Computed values

- Cu (fcc) sigma-3 (112)[1-10] symmetric tilt grain boundary containing F, most stable site, one solute atom per 0.63 nm²: DFT-r2SCAN nearest Cu neighbour distance from the F solute 2.18 Å, q_Bader of the F solute -0.77 e, site volume of the F solute from Voronoi tessellation 12.1 Å^3